Simulation summary

Mg₅HfPt₆ in Cmmm, #65 by DFT (r2SCAN) -> ρ × λ (worst axis) 32.8 ×10⁻¹⁶ Ω m²
Ce3Ru4Ge13 in P42mc by DFT (r2SCAN) -> volume per atom 18.5 A^3/atom
LaAg5 in F-43m by DFT (r2SCAN) -> elastic stiffness C11 117 GPa, elastic stiffness C12 70.4 GPa, elastic stiffness C44 22.8 GPa
YFe₂P₂ in I4/mmm, #139 by DFT (r2SCAN) -> average Bader volume of Y 13.9 Å^3, average Bader volume of Fe 11.2 Å^3, average Bader volume of P 16.7 Å^3
TiMo in Cmmm, #65 by DFT (r2SCAN) -> titanium 3d density of states at the Fermi energy per eV per titanium atom 1.13, molybdenum 4d density of states at the Fermi energy per eV per molybdenum atom 0.66
CaZnVF6 in P-31c by r2SCAN+U -> EFG V_zz (Ca) -0.24 ×10²¹ V/m², η of the EFG at Ca 0.00, absolute value of eQV_zz/h at the calcium nucleus 0.234 MHz, maximum calcium nuclear quadrupole resonance (NQR) frequency 0.050 MHz, EFG V_zz (Zn) 1.16 ×10²¹ V/m², η of the EFG at Zn 0.00
KTl3Cr2O8 in P-3m1 by r2SCAN shifted to the HSE06 gap -> refractive index extrapolated to infinite wavelength 2.14, electronic contribution to the dielectric constant 4.60, optical constant n at 589 nm 2.25, long-wavelength refractive-index anisotropy 0.012, birefringence value (Δn) at λ = 589 nm 0.036, Abbe number V_d 14
Li₂ThTe₃ in C2/m, #12 by r2SCAN+rVV10 shifted to the HSE06 gap -> refractive index n for 589 nm light polarised almost normal to the a–b plane 3.18, RI at 589 nm (vibration direction 5° from a) 3.29, index of refraction along b at a wavelength of 589 nm 3.29
Sr3CaMg8 in R3m by DFT (r2SCAN) -> formation energy from the elements -0.11 eV per atom
CeHfGe₂O₈ in I4̄m2, #119 by DFT (r2SCAN) -> gap to the next-higher conduction band 0.00 eV, effective hole mass 1.7 m_0, m*_DOS,h 9.6 m_0, hole effective density of states (Nv) at 300 K 7.5e+20 cm^-3, splitting of the top two valence bands 0.00 eV
Ag₂MgCr₂O₈ in Amm2, #38 by DFT (r2SCAN) -> rigidity modulus 14.5 GPa, Young's modulus 40.5 GPa, Poisson's ratio 0.40, density 4.37 g/cm^3, K 63.3 GPa, universal anisotropy index A^U 1.2
BaPdGe₃ in Cmcm, #63 by DFT (r2SCAN) -> minimum Pd–Ge interatomic distance 2.55 angstrom, minimum Ba–Ge interatomic distance 3.46 angstrom
double perovskite Ba₂LuTaO₆ by DFT (r2SCAN) -> elastic stiffness C11 315 GPa, elastic stiffness C12 78.2 GPa, elastic stiffness C44 84.6 GPa
CaLaPt₈B₂ in P6/mmm, #191 by DFT (r2SCAN) -> ε″ (interband, 0.5 eV) 52, ε″ (interband, 0.75 eV) 33, ε″ (interband, 1 eV) 37, ε″ (interband, 1.25 eV) 42, ε″ (interband, 1.5 eV) 29, ε″ (interband, 2 eV) 24
CePt2In7 in I4/mmm by DFT (r2SCAN) -> number of 5d electrons per cerium atom in filled states 2.6, centre of gravity of the occupied Ce 5d states with respect to the Fermi energy -2.35 eV, number of 4f electrons per cerium atom in filled states 1.1, centre of gravity of the occupied Ce 4f states with respect to the Fermi energy -0.36 eV, number of 5d electrons per platinum atom in filled states 9.0, centre of gravity of the occupied Pt 5d states with respect to the Fermi energy -3.51 eV
Sr₄RhBi in C2/c, #15 by DFT (r2SCAN) -> relative change in magnetic moment per unit volumetric strain, (dM/M)/(dV/V) -0.28, K 22.1 GPa